Calculated properties

C18H48Si4Sn in R3
functional: r2SCAN+rVV10
mean atoms-in-molecules (AIM) basin volume for Sn: 30.4 Å3
mean atoms-in-molecules (AIM) basin volume for Si: 9.2 Å3
mean atoms-in-molecules (AIM) basin volume for C: 12.2 Å3
mean atoms-in-molecules (AIM) basin volume for H: 7.4 Å3

Sr2ZnIn3 in Pmm2
functional: DFT-r2SCAN
mean atoms-in-molecules (AIM) basin volume for Sr: 21.0 Å3
mean atoms-in-molecules (AIM) basin volume for Zn: 26.8 Å3
mean atoms-in-molecules (AIM) basin volume for In: 35.2 Å3

Ba3 O9 Ta2 Yb1 in P-3m1
functional: DFT-r2SCAN
mean atoms-in-molecules (AIM) basin volume for Ba: 22.5 Å3
mean atoms-in-molecules (AIM) basin volume for Yb: 12.6 Å3
mean atoms-in-molecules (AIM) basin volume for Ta: 9.2 Å3
mean atoms-in-molecules (AIM) basin volume for O: 13.5 Å3

Mg3 Rh2 Sn2 in R-3m
functional: DFT-r2SCAN
mean atoms-in-molecules (AIM) basin volume for Mg: 6.4 Å3
mean atoms-in-molecules (AIM) basin volume for Rh: 29.5 Å3
mean atoms-in-molecules (AIM) basin volume for Sn: 25.7 Å3

KTlCdGeTe4 in I222
functional: r2SCAN+rVV10
mean atoms-in-molecules (AIM) basin volume for K: 20.4 Å3
mean atoms-in-molecules (AIM) basin volume for Tl: 30.4 Å3
mean atoms-in-molecules (AIM) basin volume for Cd: 22.3 Å3
mean atoms-in-molecules (AIM) basin volume for Ge: 19.5 Å3
mean atoms-in-molecules (AIM) basin volume for Te: 40.6 Å3

Cu2 F8 Pd1 in P2_1/c
functional: r2SCAN+U
mean atoms-in-molecules (AIM) basin volume for Cu: 9.6 Å3
mean atoms-in-molecules (AIM) basin volume for Pd: 10.4 Å3
mean atoms-in-molecules (AIM) basin volume for F: 13.4 Å3

MgI2·8H2O in Cmce
functional: r2SCAN+rVV10
mean atoms-in-molecules (AIM) basin volume for Mg: 4.5 Å3
mean atoms-in-molecules (AIM) basin volume for O: 19.0 Å3
mean atoms-in-molecules (AIM) basin volume for H: 2.4 Å3
mean atoms-in-molecules (AIM) basin volume for I: 54.7 Å3

Cl6 K1 Sr2 Tl1 in R3
functional: r2SCAN+rVV10
mean atoms-in-molecules (AIM) basin volume for K: 21.9 Å3
mean atoms-in-molecules (AIM) basin volume for Tl: 34.5 Å3
mean atoms-in-molecules (AIM) basin volume for Sr: 18.8 Å3
mean atoms-in-molecules (AIM) basin volume for Cl: 37.4 Å3